We ran LAK on r2SCAN geometries on an O atom (bonded to 4 Zn at 1.93 to 1.99 Å) in a-In-Zn-O (cation ratio In:Zn = 1:5) (defect-free, melt-quenched sample 5) (remark: such values missed their lab check; a learned potential made the glass) and found that its ¹⁷O quadrupolar coupling constant C_Q is -2.19 MHz. When an O atom (bonded to 2 In and 2 Zn; 3.80 Å from the defect) at interstitial H (charge -1; as H on metal; nearest metals Zn at 1.6 Å, Zn at 1.7 Å, Ga at 2.5 Å, Zn at 2.5 Å and Ga at 3.0 Å) in amorphous In-Ga-Zn oxide (In:Ga:Zn = 2:1:3) is calculated with r2SCAN (remark: such values missed their lab check; a learned potential made the glass; usually not the lowest form at this charge), the ¹⁷O quadrupolar coupling constant C_Q is -2.06 MHz and the asymmetry parameter η of the electric field gradient tensor is 0.80. When an O atom (bonded to 1 In, 1 Ga and 1 Zn; 2.88 Å from the defect) at interstitial H (charge -1; as H on metal; nearest metals In at 1.8 Å, In at 2.2 Å, Zn at 2.8 Å, In at 3.2 Å and Ga at 3.4 Å) in amorphous In-Ga-Zn oxide (In:Ga:Zn = 3:2:1) is calculated with HSE06 on r2SCAN geometries (remark: such values missed their lab check; a learned potential made the glass; usually not the lowest form at this charge), the ¹⁷O quadrupolar coupling constant C_Q is 3.87 MHz. We ran HSE06 on r2SCAN geometries on an O atom (bonded to 3 In; 3.23 Å from the defect) at an O vacancy with one H 2.6 Å away (charge -1; as H on metal; the missing O was bonded to 4 In; the metals nearest to the vacant site are In at 1.8 Å, In at 2.1 Å, In at 2.3 Å, In at 3.0 Å and In at 3.9 Å) in amorphous form of In$_{2}$O$_{3}$ (remark: such values missed their lab check; a learned potential made the glass; it may ionize in a larger cell; metals trap two of the electrons, and in HSE06 such forms are almost never as stable as charge +1) and found that its ¹⁷O quadrupolar coupling constant C_Q is 4.20 MHz. We ran HSE06 on r2SCAN geometries on an O atom (of a hydroxyl; neighbours Ga at 1.84 Å (which has 4 O), Ga at 1.89 Å (5 O); H at 1.027 Å; 1.03 Å from the defect) at interstitial H (charge +1; as a hydroxyl; nearest metals Ga at 2.3 Å, Ga at 2.5 Å, In at 2.8 Å, Ga at 2.8 Å and In at 3.3 Å) in amorphous In-Ga oxide (In:Ga = 1:5) (remark: such values missed their lab check; a learned potential made the glass; includes a lasting rearrangement of the glass) and found that its ¹⁷O quadrupolar coupling constant C_Q is 8.31 MHz and its asymmetry parameter η of the electric field gradient tensor is 0.03. We ran r2SCAN with semicore states on an O atom (bonded to 1 In, 2 Ga and 1 Zn at 1.89 to 2.26 Å) in amorphous In-Ga-Zn-O (In:Ga:Zn = 1:4:1) (defect-free, melt-quenched sample 4) (remark: such values missed their lab check; a learned potential made the glass) and found that its ¹⁷O quadrupolar coupling constant C_Q is 2.70 MHz. We ran HSE06 on r2SCAN geometries on an O atom (bonded to 2 In and 1 Ga; 3.20 Å from the defect) at an O vacancy (charge +2; the missing O was bonded to 1 In and 2 Ga; nearest metals Ga at 2.1 Å, Ga at 2.2 Å, In at 2.9 Å, In at 3.3 Å and Ga at 3.4 Å) in a-In-Ga-O (cation ratio In:Ga = 1:2) (remark: such values missed their lab check; a learned potential made the glass) and found that its ¹⁷O quadrupolar coupling constant C_Q is 5.25 MHz. We ran LAK on r2SCAN geometries on an O atom (bonded to 2 Ga and 1 Zn; to 1 In, 2 Ga and 1 Zn without the defect; 1.61 Å from the defect) at interstitial H (charge +1; as a hydroxyl; nearest metals Zn at 2.4 Å, Zn at 2.4 Å, Zn at 2.5 Å, Ga at 2.6 Å and Zn at 2.6 Å) in amorphous In-Ga-Zn-O (In:Ga:Zn = 1:3:6) (remark: such values missed their lab check; a learned potential made the glass) and found that its ¹⁷O quadrupolar coupling constant C_Q is 4.28 MHz. We ran LAK on r2SCAN geometries on an O atom (bonded to 4 Zn at 1.93 to 2.04 Å) in a-In-Zn-O (cation ratio In:Zn = 1:3) (defect-free, melt-quenched sample 5) (remark: such values missed their lab check; a learned potential made the glass) and found that its ¹⁷O quadrupolar coupling constant C_Q is -1.71 MHz. When an O atom (bonded to 3 Ga at 1.81 to 2.05 Å) in a-Ga-Zn-O (cation ratio Ga:Zn = 2:1) (defect-free, melt-quenched sample 5) is calculated with LAK on r2SCAN geometries (remark: such values missed their lab check; a learned potential made the glass), the ¹⁷O quadrupolar coupling constant C_Q is 4.10 MHz. We ran LAK on r2SCAN geometries on an O atom (bonded to 4 In; to 3 In without the defect; 3.84 Å from the defect) at interstitial H (charge -1; as a hydroxyl; nearest metals Zn at 2.3 Å, In at 2.4 Å, In at 2.5 Å, In at 3.0 Å and In at 3.2 Å) in amorphous In-Ga-Zn-O (In:Ga:Zn = 3:1:1) (remark: such values missed their lab check; a learned potential made the glass; it may ionize in a larger cell; metals trap two of the electrons, and in HSE06 such forms are almost never as stable as charge +1) and found that its ¹⁷O quadrupolar coupling constant C_Q is 2.91 MHz. We ran r2SCAN on an O atom (bonded to 2 In and 1 Ga; 3.86 Å from the defect) at interstitial H (charge +1; as a hydroxyl; nearest metals In at 2.6 Å, In at 2.6 Å, Zn at 2.7 Å, In at 2.8 Å and In at 3.3 Å) in amorphous In-Ga-Zn-O (In:Ga:Zn = 10:1:1) (remark: such values missed their lab check; a learned potential made the glass) and found that its ¹⁷O quadrupolar coupling constant C_Q is 4.82 MHz and its asymmetry parameter η of the electric field gradient tensor is 0.40. We ran LAK on r2SCAN geometries on an O atom (bonded to 2 Ga and 1 Zn at 1.82 to 2.09 Å) in amorphous In-Ga-Zn oxide (In:Ga:Zn = 2:3:1) (defect-free, quenched sample 5) (remark: such values missed their lab check; a learned potential made the glass) and found that its ¹⁷O quadrupolar coupling constant C_Q is 4.51 MHz. We ran r2SCAN with semicore states on an O atom (bonded to 1 Ga and 3 Zn at 1.82 to 2.25 Å) in a-Ga-Zn-O (cation ratio Ga:Zn = 1:1) (defect-free, melt-quenched sample 7) (remark: such values missed their lab check; a learned potential made the glass) and found that its ¹⁷O quadrupolar coupling constant C_Q is -3.52 MHz. We ran LAK on r2SCAN geometries on an O atom (bonded to 1 In, 1 Ga and 1 Zn; 3.06 Å from the defect) at interstitial H (charge -1; as a hydroxyl; nearest metals Zn at 2.6 Å, In at 2.7 Å, Ga at 2.8 Å, Zn at 2.8 Å and In at 2.8 Å) in amorphous In-Ga-Zn oxide (In:Ga:Zn = 5:1:6) (remark: such values missed their lab check; a learned potential made the glass; it may ionize in a larger cell; metals trap two of the electrons, and in HSE06 such forms are almost never as stable as charge +1) and found that its ¹⁷O quadrupolar coupling constant C_Q is 3.87 MHz. When an O atom (bonded to 2 Ga and 1 Zn; 2.67 Å from the defect) at an O vacancy with one H 4.0 Å away (charge +1; as H on metal; the missing O was bonded to 3 Ga; the metals nearest to the vacant site are Ga at 1.7 Å, Ga at 2.1 Å, Ga at 2.4 Å, Ga at 3.0 Å and Ga at 3.4 Å) in a-Ga-Zn-O (cation ratio Ga:Zn = 5:1) is calculated with HSE06 on r2SCAN geometries (remark: such values missed their lab check; a learned potential made the glass; includes a lasting rearrangement of the glass), the ¹⁷O quadrupolar coupling constant C_Q is -5.69 MHz. We ran LAK on r2SCAN geometries on an O atom (bonded to 3 In and 1 Ga at 1.89 to 2.48 Å) in amorphous In-Ga-Zn-O (In:Ga:Zn = 2:1:1) (defect-free, melt-quenched sample 8) (remark: such values missed their lab check; a learned potential made the glass) and found that its ¹⁷O quadrupolar coupling constant C_Q is -3.59 MHz. We ran LAK on r2SCAN geometries on an O atom (bonded to 3 In and 1 Ga; 3.95 Å from the defect) at interstitial H (charge +1; as a hydroxyl; nearest metals Ga at 2.2 Å, In at 2.6 Å, In at 2.6 Å, In at 2.7 Å and In at 2.7 Å) in a-In-Ga-O (cation ratio In:Ga = 3:1) (remark: such values missed their lab check; a learned potential made the glass) and found that its ¹⁷O quadrupolar coupling constant C_Q is 2.29 MHz. When an O atom (bonded to 3 In; 2.61 Å from the defect) at an O vacancy (charge +2; the missing O was bonded to 2 In and 1 Ga; nearest metals In at 2.3 Å, In at 2.4 Å, Ga at 3.3 Å, In at 3.4 Å and In at 3.6 Å) in a-In-Ga-O (cation ratio In:Ga = 1:1) is calculated with r2SCAN (remark: such values missed their lab check; a learned potential made the glass), the ¹⁷O quadrupolar coupling constant C_Q is 4.95 MHz and the asymmetry parameter η of the electric field gradient tensor is 0.56. When an O atom (bonded to 3 Zn; 2.86 Å from the defect) at interstitial H (charge +1; as a hydroxyl; nearest metals Ga at 2.5 Å, Zn at 2.6 Å, Zn at 2.9 Å, Zn at 2.9 Å and Zn at 3.0 Å) in a-Ga-Zn-O (cation ratio Ga:Zn = 1:5) is calculated with LAK on r2SCAN geometries (remark: such values missed their lab check; a learned potential made the glass), the ¹⁷O quadrupolar coupling constant C_Q is 3.59 MHz. When an O atom (bonded to 2 Ga and 2 Zn; 3.32 Å from the defect) at an O vacancy (charge +2; the missing O was bonded to 1 In, 1 Ga and 2 Zn; nearest metals Ga at 2.0 Å, Zn at 2.1 Å, Zn at 2.5 Å, In at 2.7 Å and Ga at 3.5 Å) in amorphous In-Ga-Zn oxide (In:Ga:Zn = 1:3:2) is calculated with r2SCAN (remark: such values missed their lab check; a learned potential made the glass; includes a lasting rearrangement of the glass), the ¹⁷O quadrupolar coupling constant C_Q is 2.34 MHz and the asymmetry parameter η of the electric field gradient tensor is 0.35. When an O atom (bonded to 4 In at 2.04 to 2.31 Å) in amorphous In-Zn oxide (In:Zn = 2:1) (defect-free, quenched sample 5) is calculated with LAK on r2SCAN geometries (remark: such values missed their lab check; a learned potential made the glass), the ¹⁷O quadrupolar coupling constant C_Q is -1.91 MHz. When an O atom (bonded to 3 In and 1 Ga at 1.87 to 2.26 Å) in a-In-Ga-O (cation ratio In:Ga = 2:1) (defect-free, melt-quenched sample 6) is calculated with LAK on r2SCAN geometries (remark: such values missed their lab check; a learned potential made the glass), the ¹⁷O quadrupolar coupling constant C_Q is 1.50 MHz. We ran r2SCAN on an O atom (bonded to 2 In, 1 Ga and 1 Zn; to 2 In and 2 Ga without the defect; 2.80 Å from the defect) at an O vacancy with one H 2.3 Å away (charge -1; as H on metal; the missing O was bonded to 1 In and 2 Ga; the metals nearest to the vacant site are Ga at 1.5 Å, Zn at 1.6 Å, Zn at 2.3 Å, Ga at 2.5 Å and Ga at 3.0 Å) in amorphous form of InGaZnO$_{4}$ (remark: such values missed their lab check; a learned potential made the glass; metals trap two of the electrons, and in HSE06 such forms are almost never as stable as charge +1) and found that its ¹⁷O quadrupolar coupling constant C_Q is 3.75 MHz and its asymmetry parameter η of the electric field gradient tensor is 0.67. We ran LAK on r2SCAN geometries on an O atom (bonded to 2 Ga and 1 Zn; 3.28 Å from the defect) at interstitial H (charge -1; as a hydroxyl; nearest metals Ga at 2.3 Å, Zn at 2.4 Å, Zn at 2.6 Å, Zn at 2.7 Å and Zn at 3.0 Å) in amorphous Ga-Zn oxide (Ga:Zn = 1:2) (remark: such values missed their lab check; a learned potential made the glass; metals trap two of the electrons, and in HSE06 such forms are almost never as stable as charge +1; includes a lasting rearrangement of the glass) and found that its ¹⁷O quadrupolar coupling constant C_Q is 4.32 MHz. When an O atom (bonded to 2 In and 2 Zn; 2.29 Å from the defect) at interstitial H (charge +1; as a hydroxyl; nearest metals Zn at 2.4 Å, Zn at 2.4 Å, Zn at 2.5 Å, Zn at 2.6 Å and In at 2.8 Å) in a-In-Zn-O (cation ratio In:Zn = 1:2) is calculated with r2SCAN (remark: such values missed their lab check; a learned potential made the glass), the ¹⁷O quadrupolar coupling constant C_Q is 1.69 MHz and the asymmetry parameter η of the electric field gradient tensor is 0.89. When an O atom (neighbours Ga at 1.95 Å (which has 4 O), Zn at 2.07 Å (3 O), Zn at 2.09 Å (5 O), In at 2.11 Å (4 O); 2.42 Å from the defect) at an O vacancy (charge 0; the missing O was bonded to 1 In, 1 Ga and 1 Zn; nearest metals Ga at 1.6 Å, Zn at 1.8 Å, In at 2.5 Å, Zn at 3.2 Å and Ga at 3.3 Å) in amorphous In-Ga-Zn oxide (In:Ga:Zn = 1:2:1) is calculated with HSE06 on r2SCAN geometries (remark: such values missed their lab check; a learned potential made the glass), the ¹⁷O quadrupolar coupling constant C_Q is 1.89 MHz and the asymmetry parameter η of the electric field gradient tensor is 0.35. We ran LAK on r2SCAN geometries on an O atom (bonded to 3 In; 2.88 Å from the defect) at interstitial H (charge -1; as a hydroxyl; nearest metals In at 2.7 Å, In at 2.7 Å, In at 2.9 Å, In at 3.3 Å and In at 3.3 Å) in a-In-Zn-O (cation ratio In:Zn = 5:1) (remark: such values missed their lab check; a learned potential made the glass; metals trap two of the electrons, and in HSE06 such forms are almost never as stable as charge +1; includes a lasting rearrangement of the glass) and found that its ¹⁷O quadrupolar coupling constant C_Q is 3.14 MHz.